Within r2SCAN with spin–orbit coupling, p-type conduction in scandium aluminate (P21/m, monoclinic) is found to have a thermopower S with 1e+18 carriers/cm³ at 300 K of 756 μV K⁻¹, a thermopower S with 1e+19 carriers/cm³ at 300 K of 558 μV K⁻¹, a thermopower S with 1e+20 carriers/cm³ at 300 K of 361 μV K⁻¹ and a thermopower S with 1e+21 carriers/cm³ at 300 K of 175 μV K⁻¹. P-type conduction in CaY2Te4 (P2/m, monoclinic) was studied in HSE06 with spin–orbit coupling, where its thermopower S with 1e+18 carriers/cm³ at 300 K equals 370 μV K⁻¹, its thermopower S with 1e+19 carriers/cm³ at 300 K equals 190 μV K⁻¹, its thermopower S with 1e+20 carriers/cm³ at 300 K equals 87 μV K⁻¹ and its thermopower S with 1e+21 carriers/cm³ at 300 K equals 23 μV K⁻¹. CB electrons in Ga7Te10 (R32, rhombohedral) was studied in r2SCAN with spin–orbit coupling (remark: The undoped crystal's own electrons and holes change the coefficient by 10 μV/K or more up to 10¹⁸ per cm³ at 900 K, and the second set's often at heavier doping and lower temperature too. Those values hang on the gap, and on giving electrons and holes the same relaxation time. r2SCAN usually makes a gap too narrow. In the DFT code and without spin-orbit coupling, HSE06 gives these bands a gap of 1.58 eV), where its thermopower S with 1e+18 carriers/cm³ at 300 K equals -615 μV K⁻¹, its thermopower S with 1e+19 carriers/cm³ at 300 K equals -418 μV K⁻¹, its thermopower S with 1e+20 carriers/cm³ at 300 K equals -225 μV K⁻¹ and its thermopower S with 1e+21 carriers/cm³ at 300 K equals -67 μV K⁻¹. Within HSE06 with spin–orbit coupling, CB electrons in Sr2CaBN3 (P4/mmm, tetragonal) is found to have a thermopower S with 1e+18 carriers/cm³ at 300 K of -360 μV K⁻¹, a thermopower S with 1e+19 carriers/cm³ at 300 K of -174 μV K⁻¹ and a thermopower S with 1e+20 carriers/cm³ at 300 K of -51 μV K⁻¹. Within HSE06 with spin–orbit coupling, p-type conduction in CaAu2SnSe4 (I222, orthorhombic) is found to have a thermopower S with 1e+18 carriers/cm³ at 300 K of 464 μV K⁻¹, a thermopower S with 1e+19 carriers/cm³ at 300 K of 269 μV K⁻¹, a thermopower S with 1e+20 carriers/cm³ at 300 K of 99 μV K⁻¹ and a thermopower S with 1e+21 carriers/cm³ at 300 K of 23 μV K⁻¹. Within r2SCAN with spin–orbit coupling, electrons in ZnC2O4N4H6 (Pc) is found to have a thermopower S with 1e+18 carriers/cm³ at 300 K of -596 μV K⁻¹, a thermopower S with 1e+19 carriers/cm³ at 300 K of -398 μV K⁻¹, a thermopower S with 1e+20 carriers/cm³ at 300 K of -206 μV K⁻¹ and a thermopower S with 1e+21 carriers/cm³ at 300 K of -57 μV K⁻¹. Within r2SCAN with spin–orbit coupling, p-type conduction in Zr3SnO8 (I-42m, tetragonal) is found to have a thermopower S with 1e+18 carriers/cm³ at 300 K of 727 μV K⁻¹, a thermopower S with 1e+19 carriers/cm³ at 300 K of 530 μV K⁻¹, a thermopower S with 1e+20 carriers/cm³ at 300 K of 340 μV K⁻¹ and a thermopower S with 1e+21 carriers/cm³ at 300 K of 186 μV K⁻¹. Within HSE06 with spin–orbit coupling, holes in Ba3V2Se8 (R-3m) is found to have a thermopower S with 1e+18 carriers/cm³ at 300 K of 483 μV K⁻¹, a thermopower S with 1e+19 carriers/cm³ at 300 K of 285 μV K⁻¹, a thermopower S with 1e+20 carriers/cm³ at 300 K of 94 μV K⁻¹ and a thermopower S with 1e+21 carriers/cm³ at 300 K of 48 μV K⁻¹. P-type conduction in MgZn2F6 (P-31m, trigonal) was studied in r2SCAN with spin–orbit coupling, where its thermopower S with 1e+18 carriers/cm³ at 300 K equals 712 μV K⁻¹, its thermopower S with 1e+19 carriers/cm³ at 300 K equals 515 μV K⁻¹, its thermopower S with 1e+20 carriers/cm³ at 300 K equals 322 μV K⁻¹ and its thermopower S with 1e+21 carriers/cm³ at 300 K equals 163 μV K⁻¹. Within r2SCAN with spin–orbit coupling, electrons in Rb2KScF6 (I4/m) is found to have a thermopower S with 1e+18 carriers/cm³ at 300 K of -413 μV K⁻¹, a thermopower S with 1e+19 carriers/cm³ at 300 K of -222 μV K⁻¹, a thermopower S with 1e+20 carriers/cm³ at 300 K of -68 μV K⁻¹ and a thermopower S with 1e+21 carriers/cm³ at 300 K of -1 μV K⁻¹. Within HSE06 with spin–orbit coupling, CB electrons in Ag2SnTeS2 (Cmc21, orthorhombic) is found to have a thermopower S with 1e+18 carriers/cm³ at 300 K of -248 μV K⁻¹, a thermopower S with 1e+19 carriers/cm³ at 300 K of -92 μV K⁻¹ and a thermopower S with 1e+20 carriers/cm³ at 300 K of -26 μV K⁻¹. Within r2SCAN with spin–orbit coupling, CB electrons in lithium perchlorate (Pnma, orthorhombic) is found to have a thermopower S with 1e+18 carriers/cm³ at 300 K of -474 μV K⁻¹, a thermopower S with 1e+19 carriers/cm³ at 300 K of -280 μV K⁻¹, a thermopower S with 1e+20 carriers/cm³ at 300 K of -110 μV K⁻¹ and a thermopower S with 1e+21 carriers/cm³ at 300 K of -31 μV K⁻¹.